{"compound": "Mg₂NF(110) surface", "space_group": "I4₁/amd", "system": "8.9 Å thick", "method": "HSE06", "mean nearest-neighbor separation [Å]": 1.974, "z_max − z_min of the slab's atomic positions [Å]": 7.231, "smallest interatomic separation [Å]": 1.931}
{"compound": "Mg₅MnPt₆(001) surface", "space_group": "Immm", "system": "18.7 Å thick", "method": "r2SCAN", "mean nearest-neighbor separation [Å]": 2.695, "z_max − z_min of the slab's atomic positions [Å]": 17.11, "smallest interatomic separation [Å]": 2.596}
{"compound": "Ba₂ScO₄(001) surface", "space_group": "I4/mmm", "system": "6.6 Å thick", "method": "r2SCAN", "mean nearest-neighbor separation [Å]": 2.294, "z_max − z_min of the slab's atomic positions [Å]": 4.199, "smallest interatomic separation [Å]": 2.081}
{"compound": "CdCN₂(101̄0) surface", "space_group": "R3̄m", "system": "4.1 Å thick", "method": "r2SCAN", "mean nearest-neighbor separation [Å]": 1.472, "z_max − z_min of the slab's atomic positions [Å]": 3.601, "smallest interatomic separation [Å]": 1.188}
{"compound": "CaAgGe₂", "system": "(010)-cut slab, slab thickness of about 8 Å, indexed in the ordered cell, Ag atoms nearest the surface replaced with Cu", "method": "PBEsol", "mean nearest-neighbor separation [Å]": 2.607, "height difference Δz between the highest and lowest atoms [Å]": 6.595, "distance from a substituent to the closest unsubstituted atom of the slab [Å]": 2.418}
{"compound": "Ta₆NbCo₆(101̄1) surface", "space_group": "R3̄m", "system": "12.6 Å thick", "method": "PBEsol", "mean nearest-neighbor separation [Å]": 2.498, "z_max − z_min of the slab's atomic positions [Å]": 11.77, "smallest interatomic separation [Å]": 2.342}
{"compound": "half-Heusler VRuSb(110) surface", "system": "6.3 Å thick", "method": "r2SCAN", "mean nearest-neighbor separation [Å]": 2.484, "z_max − z_min of the slab's atomic positions [Å]": 4.715, "smallest interatomic separation [Å]": 2.339}
{"compound": "ZrAu₂Ga(110) surface", "space_group": "Fm3̄m", "system": "7.0 Å thick", "method": "r2SCAN", "mean nearest-neighbor separation [Å]": 2.831, "z_max − z_min of the slab's atomic positions [Å]": 4.880, "smallest interatomic separation [Å]": 2.768}
{"compound": "trirutile Cr₂WO₆(100) surface", "system": "9.1 Å thick", "method": "HSE06", "remark": "not the ground state", "mean nearest-neighbor separation [Å]": 1.870, "z_max − z_min of the slab's atomic positions [Å]": 8.816, "smallest interatomic separation [Å]": 1.792}
{"compound": "Ga2AlAs3", "space_group": "Cc", "system": "(010) surface, 10.4 Å film", "method": "HSE06", "mean nearest-neighbor separation [Å]": 2.421, "z_max − z_min of the slab's atomic positions [Å]": 8.629, "smallest interatomic separation [Å]": 2.357}
{"compound": "Co2ZnSi", "space_group": "P4/mmm", "system": "(110) surface, 11.4 Å film", "method": "r2SCAN", "mean nearest-neighbor separation [Å]": 2.344, "z_max − z_min of the slab's atomic positions [Å]": 9.811, "smallest interatomic separation [Å]": 2.251}
{"compound": "W₂TiSiC₄(112̄0) surface", "space_group": "P3m1", "system": "8.0 Å thick", "method": "r2SCAN", "mean nearest-neighbor separation [Å]": 1.931, "z_max − z_min of the slab's atomic positions [Å]": 7.229, "smallest interatomic separation [Å]": 1.793}
{"compound": "Y5AuCu4", "space_group": "P4/mmm", "system": "(101) surface, 10.2 Å film", "method": "r2SCAN", "mean nearest-neighbor separation [Å]": 2.868, "z_max − z_min of the slab's atomic positions [Å]": 9.305, "smallest interatomic separation [Å]": 2.569}
{"compound": "HfZr2CN2", "space_group": "I4/mmm", "system": "(110) surface, 11.4 Å film", "method": "r2SCAN", "mean nearest-neighbor separation [Å]": 2.238, "z_max − z_min of the slab's atomic positions [Å]": 9.281, "smallest interatomic separation [Å]": 2.167}
{"compound": "Ag₂GeSTe₂(010) surface", "space_group": "Cmc2₁", "system": "3.6 Å thick", "method": "HSE06", "mean nearest-neighbor separation [Å]": 2.396, "z_max − z_min of the slab's atomic positions [Å]": 2.354, "smallest interatomic separation [Å]": 2.137}
{"compound": "Hf₃Si(111) surface", "space_group": "Pm3̄m", "system": "4.9 Å thick", "method": "r2SCAN", "mean nearest-neighbor separation [Å]": 2.884, "z_max − z_min of the slab's atomic positions [Å]": 2.368, "smallest interatomic separation [Å]": 2.884}
{"compound": "MnS₅F", "space_group": "P1", "system": "2D slab, 2 layers thick", "method": "rVV10", "mean nearest-neighbor separation [Å]": 2.051, "height difference Δz between the highest and lowest atoms [Å]": 12.27, "average layer spacing d_avg [Å]": 7.351}
{"compound": "Sc₃Ru₂Cu(110) surface", "space_group": "P4/mmm", "system": "9.1 Å thick", "method": "r2SCAN", "mean nearest-neighbor separation [Å]": 2.679, "z_max − z_min of the slab's atomic positions [Å]": 6.903, "smallest interatomic separation [Å]": 2.611}
{"compound": "ScTi2Ru3", "space_group": "P4/mmm", "system": "(110) surface, 8.7 Å film", "method": "r2SCAN", "mean nearest-neighbor separation [Å]": 2.580, "z_max − z_min of the slab's atomic positions [Å]": 6.923, "smallest interatomic separation [Å]": 2.527}
{"compound": "Pb₅SnS₄Se₂(101̄0) surface", "space_group": "P3̄m1", "system": "7.3 Å thick", "method": "r2SCAN", "mean nearest-neighbor separation [Å]": 2.748, "z_max − z_min of the slab's atomic positions [Å]": 6.550, "smallest interatomic separation [Å]": 2.618}
{"compound": "Ru₄Co(0001) surface", "space_group": "R3̄m", "system": "10.6 Å thick", "method": "PBEsol", "mean nearest-neighbor separation [Å]": 2.572, "z_max − z_min of the slab's atomic positions [Å]": 8.292, "smallest interatomic separation [Å]": 2.572}
{"compound": "SnPtS₂Se₂", "space_group": "C2/m", "system": "2D slab, layer number N = 1", "method": "HSE06+D3", "mean nearest-neighbor separation [Å]": 2.451, "height difference Δz between the highest and lowest atoms [Å]": 2.897, "lattice constant a [Å]": 3.661, "b-axis lattice constant [Å]": 6.322}
{"compound": "RhGaO₄(100) surface", "space_group": "I4₁md", "system": "9.5 Å thick", "method": "r2SCAN", "mean nearest-neighbor separation [Å]": 1.901, "z_max − z_min of the slab's atomic positions [Å]": 8.924, "smallest interatomic separation [Å]": 1.836}
{"compound": "V6W5Mo", "space_group": "Immm", "system": "(001) surface, 19.3 Å film", "method": "r2SCAN", "mean nearest-neighbor separation [Å]": 2.625, "z_max − z_min of the slab's atomic positions [Å]": 17.27, "smallest interatomic separation [Å]": 2.570}
{"compound": "Rb₂MnHgCl₆(100) surface", "space_group": "Fm3̄m", "system": "10.8 Å thick", "method": "r2SCAN", "remark": "not the ground state", "mean nearest-neighbor separation [Å]": 2.635, "z_max − z_min of the slab's atomic positions [Å]": 10.54, "smallest interatomic separation [Å]": 2.312}
{"compound": "Fe₂Rh₃Cu(101̄0) surface", "space_group": "P3̄m1", "system": "3.6 Å thick", "method": "PBEsol", "mean nearest-neighbor separation [Å]": 2.428, "smallest interatomic separation [Å]": 2.356}
{"compound": "MgScNi", "space_group": "P-62m", "system": "(10-10) surface, 18.2 Å film", "method": "r2SCAN", "mean nearest-neighbor separation [Å]": 2.626, "z_max − z_min of the slab's atomic positions [Å]": 16.66, "smallest interatomic separation [Å]": 2.522}
{"compound": "ThZn₄(100) surface", "space_group": "I4/mmm", "system": "8.4 Å thick", "method": "r2SCAN", "mean nearest-neighbor separation [Å]": 2.624, "z_max − z_min of the slab's atomic positions [Å]": 6.463, "smallest interatomic separation [Å]": 2.382}
{"compound": "Au₈AgZn₆", "system": "(0001)-cut slab, slab thickness of about 11 Å, indexed in the ordered cell, Au atoms nearest the surface replaced with Pd", "method": "PBEsol", "mean nearest-neighbor separation [Å]": 2.547, "height difference Δz between the highest and lowest atoms [Å]": 8.255, "distance from a substituent to the closest unsubstituted atom of the slab [Å]": 2.462}
{"compound": "Fe₄Al₃Si(110) surface", "space_group": "P4/mmm", "system": "4.0 Å thick", "method": "PBEsol", "mean nearest-neighbor separation [Å]": 2.454, "z_max − z_min of the slab's atomic positions [Å]": 2.872, "smallest interatomic separation [Å]": 2.384}
{"compound": "Pb₂Sn₂S₃Te(100) surface", "space_group": "P1̄", "system": "6.9 Å thick", "method": "r2SCAN", "remark": "doubtful: the cells may differ in a second way, such as a distortion that only some of them made, so their differences needn't come from the stated change", "mean nearest-neighbor separation [Å]": 2.731}
{"compound": "ZrNbMn₂(110) surface", "space_group": "P4/mmm", "system": "4.3 Å thick", "method": "PBEsol", "mean nearest-neighbor separation [Å]": 2.465, "z_max − z_min of the slab's atomic positions [Å]": 2.498, "smallest interatomic separation [Å]": 2.412}